DFT results

1. copper scandium gallium oxide (Cu2ScGaO4) in P-3m1, #164: PBEsol formation energy -1.90 eV atom⁻¹